DFT results

Crystal & Space group & Method & Result \\
\hline
Ti4Fe3Pd & P4/mmm & r2SCAN meta-GGA & unscreened plasma energy of free electrons 4.96 eV; least unscreened plasma energy over polarisations 4.88 eV; lowest plasmon 14.20 eV; plasmonic quality −ε1/ε2 at 633 nm 0.13; sunlight absorbed by an opaque piece 42 %; daylight through a 10 nm film 26 % \\
Mg-Cu-In compound MgCu2In2 & P-3m1, trigonal & r2SCAN meta-GGA & unscreened plasma energy of free electrons 5.91 eV; least unscreened plasma energy over polarisations 5.62 eV; lowest plasmon 12.37 eV; sunlight absorbed by an opaque piece 38 %; daylight through a 10 nm film 9 %; width of hyperbolic range 0.00 eV \\
Mg-Pd-Cu compound Mg2PdCu2 & R-3m, rhombohedral & r2SCAN meta-GGA & unscreened plasma energy of free electrons 6.47 eV; least unscreened plasma energy over polarisations 5.41 eV; lowest plasmon 10.02 eV; plasmonic quality −ε1/ε2 at 633 nm 1.8; sunlight absorbed by an opaque piece 25 %; daylight through a 10 nm film 46 % \\
WMoNiB2 (tungsten molybdenum nickel boride) & Imm2, orthorhombic & r2SCAN meta-GGA & unscreened plasma energy of free electrons 3.29 eV; least unscreened plasma energy over polarisations 3.18 eV; sunlight absorbed by an opaque piece 43 %; daylight through a 10 nm film 19 %; width of hyperbolic range 0.00 eV; mean interband ε2 from 800 to 2500 nm 44 \\
Y-Ni-Ga compound Y2NiGa3 & Cm, monoclinic & r2SCAN meta-GGA & unscreened plasma energy of free electrons 3.31 eV; least unscreened plasma energy over polarisations 2.65 eV; lowest plasmon 14.09 eV; sunlight absorbed by an opaque piece 45 %; daylight through a 10 nm film 26 %; width of hyperbolic range 0.00 eV \\
La-Mg-Ga compound La2MgGa & P4/mmm, tetragonal & r2SCAN meta-GGA & unscreened plasma energy of free electrons 3.12 eV; least unscreened plasma energy over polarisations 2.86 eV; lowest plasmon 11.70 eV; plasmonic quality −ε1/ε2 at 633 nm 0.15; sunlight absorbed by an opaque piece 40 %; daylight through a 10 nm film 20 % \\
Pd-Pt-Ag compound Pd2PtAg5 & Pbam, orthorhombic & r2SCAN meta-GGA & unscreened plasma energy of free electrons 5.14 eV; least unscreened plasma energy over polarisations 4.74 eV; plasmonic quality −ε1/ε2 at 633 nm 0.51; sunlight absorbed by an opaque piece 34 %; daylight through a 10 nm film 33 %; width of hyperbolic range 0.00 eV \\
Mg-Ag-Al compound Mg5Ag4Al & P4/mmm, tetragonal & r2SCAN meta-GGA & unscreened plasma energy of free electrons 7.31 eV; least unscreened plasma energy over polarisations 7.04 eV; lowest plasmon 9.00 eV; plasmonic quality −ε1/ε2 at 633 nm 1.3; sunlight absorbed by an opaque piece 18 %; daylight through a 10 nm film 21 % \\
La-Y-In compound LaY2In & Imm2, orthorhombic & r2SCAN meta-GGA & unscreened plasma energy of free electrons 2.92 eV; least unscreened plasma energy over polarisations 2.25 eV; lowest plasmon 11.81 eV; plasmonic quality −ε1/ε2 at 633 nm 0.10; sunlight absorbed by an opaque piece 41 %; daylight through a 10 nm film 25 % \\
LaPdAl2 & Cmcm & r2SCAN meta-GGA & unscreened plasma energy of free electrons 3.98 eV; least unscreened plasma energy over polarisations 2.85 eV; lowest plasmon 12.56 eV; plasmonic quality −ε1/ε2 at 633 nm 0.38; sunlight absorbed by an opaque piece 40 %; daylight through a 10 nm film 33 % \\
TbNiGa & Pnma & r2SCAN meta-GGA & unscreened plasma energy of free electrons 3.43 eV; least unscreened plasma energy over polarisations 2.85 eV; lowest plasmon 14.28 eV; plasmonic quality −ε1/ε2 at 633 nm 0.07; sunlight absorbed by an opaque piece 41 %; daylight through a 10 nm film 27 % \\
BaCaPd2In2 & P-3m1 & r2SCAN meta-GGA & unscreened plasma energy of free electrons 4.18 eV; least unscreened plasma energy over polarisations 2.66 eV; lowest plasmon 9.80 eV; plasmonic quality −ε1/ε2 at 633 nm 0.50; sunlight absorbed by an opaque piece 39 %; daylight through a 10 nm film 38 % \\
Hf-Zn-In compound Hf6Zn5In & Immm, orthorhombic & r2SCAN meta-GGA & unscreened plasma energy of free electrons 3.11 eV; least unscreened plasma energy over polarisations 2.93 eV; lowest plasmon 15.17 eV; plasmonic quality −ε1/ε2 at 633 nm 0.00; sunlight absorbed by an opaque piece 43 %; daylight through a 10 nm film 25 % \\
Hf-Rh-Ga compound Hf2Rh3Ga & P-3m1, trigonal & r2SCAN meta-GGA & unscreened plasma energy of free electrons 3.36 eV; lowest plasmon 14.97 eV; sunlight absorbed by an opaque piece 51 %; daylight through a 10 nm film 39 %; width of hyperbolic range 0.00 eV; mean interband ε2 from 800 to 2500 nm 24 \\
Ac3Bi2Te (actinium bismuth telluride) & Immm, orthorhombic & r2SCAN+rVV10 & unscreened plasma energy of free electrons 3.41 eV; least unscreened plasma energy over polarisations 3.35 eV; lowest plasmon 1.06 eV; width of clear window above plasmon 0.49 eV; sunlight absorbed by an opaque piece 65 %; daylight through a 10 nm film 46 % \\
Pd4AuS (palladium gold sulfide) & C2/c, monoclinic & r2SCAN meta-GGA & unscreened plasma energy of free electrons 3.67 eV; least unscreened plasma energy over polarisations 3.54 eV; plasmonic quality −ε1/ε2 at 633 nm 0.07; sunlight absorbed by an opaque piece 41 %; daylight through a 10 nm film 23 %; width of hyperbolic range 0.00 eV \\
ordered Ba0.5Ca0.5Zn & Amm2, orthorhombic & r2SCAN meta-GGA & unscreened plasma energy of free electrons 3.42 eV; least unscreened plasma energy over polarisations 1.78 eV; lowest plasmon 9.72 eV; plasmonic quality −ε1/ε2 at 633 nm 0.70; sunlight absorbed by an opaque piece 38 %; daylight through a 10 nm film 44 % \\
Sr-Ag-In compound SrAg2In & P6_3/mmc, hexagonal & r2SCAN meta-GGA & unscreened plasma energy of free electrons 5.73 eV; least unscreened plasma energy over polarisations 4.28 eV; lowest plasmon 8.66 eV; plasmonic quality −ε1/ε2 at 633 nm 0.73; sunlight absorbed by an opaque piece 32 %; daylight through a 10 nm film 47 % \\
antiperovskite Nd3InC & - & r2SCAN meta-GGA & unscreened plasma energy of free electrons 1.60 eV; lowest plasmon 7.27 eV; sunlight absorbed by an opaque piece 52 %; daylight through a 10 nm film 23 %; mean interband ε2 from 800 to 2500 nm 22 \\
NbNiSe3 & P21/m & r2SCAN+rVV10 & unscreened plasma energy of free electrons 2.26 eV; least unscreened plasma energy over polarisations 1.35 eV; lowest plasmon 19.89 eV; sunlight absorbed by an opaque piece 57 %; daylight through a 10 nm film 39 %; width of hyperbolic range 0.00 eV \\
BaCu2Ge2 & P4/nmm & r2SCAN meta-GGA & unscreened plasma energy of free electrons 5.13 eV; least unscreened plasma energy over polarisations 3.48 eV; lowest plasmon 12.33 eV; plasmonic quality −ε1/ε2 at 633 nm 0.64; sunlight absorbed by an opaque piece 40 %; daylight through a 10 nm film 48 % \\
Hf3Zr7Ga3Sb3 (hafnium zirconium gallium antimonide) & P-62m, hexagonal & r2SCAN meta-GGA & unscreened plasma energy of free electrons 2.44 eV; least unscreened plasma energy over polarisations 2.12 eV; lowest plasmon 17.17 eV; sunlight absorbed by an opaque piece 47 %; daylight through a 10 nm film 22 %; width of hyperbolic range 0.00 eV \\
Ti-V-Co compound TiVCo2 & P4/mmm, tetragonal & r2SCAN meta-GGA & unscreened plasma energy of free electrons 3.69 eV; least unscreened plasma energy over polarisations 3.64 eV; lowest plasmon 16.04 eV; sunlight absorbed by an opaque piece 46 %; daylight through a 10 nm film 17 %; width of hyperbolic range 0.00 eV \\
AuSb2Se & Pmmm, orthorhombic & r2SCAN meta-GGA & unscreened plasma energy of free electrons 7.82 eV; least unscreened plasma energy over polarisations 7.61 eV; lowest plasmon 17.06 eV; plasmonic quality −ε1/ε2 at 633 nm 0.49; sunlight absorbed by an opaque piece 22 %; daylight through a 10 nm film 13 % \\
SrCaIrAl & R3m & r2SCAN+rVV10 & unscreened plasma energy of free electrons 3.38 eV; least unscreened plasma energy over polarisations 3.17 eV; lowest plasmon 8.52 eV; sunlight absorbed by an opaque piece 42 %; daylight through a 10 nm film 35 %; width of hyperbolic range 0.00 eV \\
Y-Pd-Cu compound Y5Pd4Cu & P4/mmm, tetragonal & r2SCAN meta-GGA & unscreened plasma energy of free electrons 5.47 eV; least unscreened plasma energy over polarisations 5.18 eV; lowest plasmon 11.24 eV; plasmonic quality −ε1/ε2 at 633 nm 0.80; sunlight absorbed by an opaque piece 39 %; daylight through a 10 nm film 51 % \\
SrPdSbO6 & P312, trigonal & r2SCAN meta-GGA & unscreened plasma energy of free electrons 0.83 eV; lowest plasmon 5.46 eV; sunlight absorbed by an opaque piece 83 %; daylight through a 10 nm film 89 %; width of hyperbolic range 0.00 eV; mean interband ε2 from 800 to 2500 nm 4.0 \\
Sr2MgZn3 & Fmmm & r2SCAN meta-GGA & unscreened plasma energy of free electrons 4.69 eV; least unscreened plasma energy over polarisations 4.31 eV; lowest plasmon 10.03 eV; plasmonic quality −ε1/ε2 at 633 nm 1.6; sunlight absorbed by an opaque piece 27 %; daylight through a 10 nm film 53 % \\
Mg-Ta-Pt compound MgTa2Pt9 & P4/mmm, tetragonal & r2SCAN meta-GGA & unscreened plasma energy of free electrons 2.02 eV; sunlight absorbed by an opaque piece 42 %; daylight through a 10 nm film 12 %; width of hyperbolic range 0.00 eV; mean interband ε2 from 800 to 2500 nm 28 \\
Sc-Ir-Ga compound Sc3IrGa2 & P4/mmm, tetragonal & r2SCAN meta-GGA & unscreened plasma energy of free electrons 3.87 eV; least unscreened plasma energy over polarisations 3.45 eV; lowest plasmon 14.27 eV; plasmonic quality −ε1/ε2 at 633 nm 0.02; sunlight absorbed by an opaque piece 44 %; daylight through a 10 nm film 20 % \\
Mg-Ag-In compound Mg4Ag2In5 & P2/m, monoclinic & r2SCAN meta-GGA & unscreened plasma energy of free electrons 6.39 eV; least unscreened plasma energy over polarisations 5.65 eV; lowest plasmon 10.75 eV; plasmonic quality −ε1/ε2 at 633 nm 1.8; sunlight absorbed by an opaque piece 15 %; daylight through a 10 nm film 18 % \\
Mg-Ag-In compound Mg3AgIn & Pm-3m, cubic & r2SCAN meta-GGA & unscreened plasma energy of free electrons 6.06 eV; lowest plasmon 10.84 eV; plasmonic quality −ε1/ε2 at 633 nm 1.1; sunlight absorbed by an opaque piece 19 %; daylight through a 10 nm film 17 %; mean interband ε2 from 800 to 2500 nm 67 \\